First-principles data

formula & symmetry & case & functional & remark & result & lab value \\
\hline
triclinic Sc(NH₃)Cl₃ & P1̄ & n-type carriers & HSE06+SOC & - & maximum S²σ/τ at 600 K 8.5 ×10¹⁰ W/(m K² s); maximum S²σ/τ at 900 K 8.6 ×10¹⁰ W/(m K² s) & - \\
cubic CoSi(100)/cubic In₂O₃(100) junction & - & - & r²SCAN+rVV10 & this method failed a lab check: work of separation & work of separation 1.69 J/m^2 & - \\
orthorhombic NdGaO₃(100)/SiC(110) [F4̄3m] junction & - & - & r²SCAN+rVV10 & - & dipole-induced potential shift at the interface -1.59 eV & - \\
tetragonal Ca₂IrAu & P4/mmm & gold-197 Mössbauer spectra & DFT-r2SCAN & - & QS(Au) -0.18 mm/s; EFG V_zz (Au) -1.70 ×10²¹ V/m²; η_Q(Au) 0.00 & - \\
cubic EuHg & Pm3̄m & - & r²SCAN+U & - & T_N 150 K; magnetic transition temperature from mean-field theory (MFT) 175 K; Weiss temperature -28 K; magnon energy bandwidth 19 meV; max. magnon speed 6.4 km/s; velocity of the slowest spin waves 4.2 km/s & Curie-Weiss temperature = 11 K (CsCl type) \\
orthorhombic ordered RuBr₀.₅Cl₂.₅ & Pmmn & - & DFT-r2SCAN & - & Weiss temperature 29 K & - \\
L1₁-ordered PtCu & - & - & DFT-r2SCAN & - & first (lowest) plasmon energy 23.90 eV & - \\
triclinic Mg₄TiN₄ & P1̄ & Nᵢ & r²SCAN with HSE06 band edges & - & photoluminescence peak energy for radiative recombination of a conduction-band electron with the defect in charge state +1 0.76 eV & - \\
tetragonal K₂NaIrO₄ & I4̄ & - & DFT-r2SCAN & - & EFG V_zz (Ir) 21.8 ×10²¹ V/m²; η_Q(Ir) 0.00 & - \\
monoclinic Ir₂Cu₃Zn₄ & C2/m & - & DFT-r2SCAN & - & EFG V_zz (Ir) -9.75 ×10²¹ V/m²; η_Q(Ir) 0.77; Ir NQCC (absolute value) 192 MHz; highest-frequency Ir NQR line 105 MHz & - \\
orthorhombic Nb₂O₂(SO₄)₃ & Pna2₁ & Nbᵢ & r²SCAN with HSE06 band edges & further charges may be stable & trap level E_t − E_v (2+/0) 3.94 eV; trap depth E_c − E_t (2+/0) 0.81 eV & - \\
Co₂Si/GaP(001) Schottky junction & - & - & DFT-r2SCAN & - & interfacial energy 1.37 J/m^2 & - \\
LaNbO4 & I41/a & La on Nb's site, in the growth that favours it most & r²SCAN with HSE06 band edges & further charges may be stable & defect formation energy at the valence band maximum (q = -1) 4.64 eV; defect formation energy at the valence band maximum (q = -2) 5.99 eV & - \\
ordered inverse spinel Zn₂SnO₄ & P4₁22 & Sb_Sn, under the most favorable growth conditions for the defect & r²SCAN with HSE06 band edges & further charges may be stable & defect formation energy at the valence band maximum (q = 0) 0.47 eV & - \\
tetragonal LaIrSbO & P4/nmm & - & DFT-r2SCAN & - & EFG V_zz (Ir) 5.38 ×10²¹ V/m²; η_Q(Ir) 0.00 & - \\
La2Ni3IrSb4 & P-4m2 & - & DFT-r2SCAN & - & EFG V_zz (Ir) -12.2 ×10²¹ V/m²; η_Q(Ir) 0.00 & - \\
monoclinic SrGeSe₃ & P2₁/c & - & r²SCAN+rVV10 shifted to the HSE06 gap & - & photon energy hν at the 10 per micron onset of direct absorption 2.06 eV; linear absorption coefficient (direct transitions, 589 nm) 12 per μm & - \\
tetragonal Ni₁₂Cu₃Zn & P4/mmm & - & r²SCAN+SOC & - & magnetic anisotropy energy density 0.011 MJ/m³; magnetic anisotropy ΔE 0.0010 meV per magnetic atom & - \\
LaMn2Ni3 & P6/mmm & - & r²SCAN+SOC & - & orbital contribution to the La magnetic moment with spins oriented along the c axis -0.018 μ_B; orbital contribution to the Mn magnetic moment with spins oriented along the c axis -0.002 μ_B; lanthanum orbital moment m_orb for S ∥ a -0.010 μ_B; manganese orbital moment m_orb for S ∥ a 0.009 μ_B & - \\
Li2MnHfS4 & P2/m & - & r²SCAN+SOC & - & manganese orbital moment m_orb for the [1 0 0.15] spin direction 0.003 μ_B; manganese orbital moment m_orb for the [0.18 0 1] spin direction 0.006 μ_B & - \\
laffittite (AgHgAsS₃) & - & - & DFT-r2SCAN & - & phonon contribution to the Helmholtz free energy (T = 200 K) -3 meV/atom & - \\
tetragonal CaIrZnGe₂ & I4̄m2 & iridium-193 Mössbauer spectra & DFT-r2SCAN & - & QS(Ir) -1.15 mm/s; EFG V_zz (Ir) -7.49 ×10²¹ V/m²; η_Q(Ir) 0.00 & - \\
orthorhombic TlPbI₃ & Cmcm & - & HSE06+SOC & - & undoped thermopower S at 900 K with relaxation time inversely proportional to the DOS -1071 μV/K & - \\
hexagonal ZnO & P6₃mc & vanadium at the Zn position, Wyckoff site 2b, x = 1/3, y = 2/3, z = 0.83 & r²SCAN with HSE06 band edges & further charges may be stable & trap level E_t − E_v (3+/2+) 1.13 eV; trap depth E_c − E_t (3+/2+) 1.31 eV; trap depth E_c − E_t (2+/1+) 0.74 eV & - \\
triclinic C₂₆H₂₀MnN₁₀O₄S₂ & P1̄ & - & r²SCAN+SOC & - & magnetic anisotropy energy density 0.0017 MJ/m³; magnetic anisotropy ΔE 0.0072 meV per magnetic atom & - \\
triclinic KIrH₂Cl₈ & P1̄ & - & r²SCAN+rVV10 shifted to the HSE06 gap & - & linear absorption coefficient (direct transitions, 589 nm) 19 per μm & - \\
kieserite-type CoSeO₄·H₂O & - & at 300 kelvin & r²SCAN+U & - & median free path ℓ of the phonons that carry heat 20 nm; median relaxation time of heat-carrying phonons 7.5 ps & - \\
tetragonal Sc₃NbCo₄ & I4/mmm & - & r²SCAN+SOC & - & magnetic anisotropy energy density -0.030 MJ/m³; magnetic anisotropy ΔE -0.0058 meV per magnetic atom & - \\
Yb₃Ge₅/GaAs(001) Schottky junction & - & - & DFT-r2SCAN & - & interfacial energy -0.02 J/m^2 & - \\
monoclinic C₁₀H₁₅NO & P2₁ & - & r²SCAN+rVV10 & - & avg. Bader charge (C) 0.14 e & - \\
orthorhombic ordered Cd₀.₇₅Zn₀.₂₅O & Pmn2₁ & V_O, 4b site (0.23, 0.68, 0.6), under growth conditions most favorable to the defect & r²SCAN with HSE06 band edges & further charges may be stable & defect formation energy at the valence band maximum (q = +1) -0.92 eV; defect formation energy at the valence band maximum (q = 0) 0.34 eV & - \\
monoclinic GeAsSe & C2/m & F_Se & DFT-HSE06 & - & trap level E_t − E_v (1+/1-) 0.37 eV; trap depth E_c − E_t (1+/1-) 0.72 eV & - \\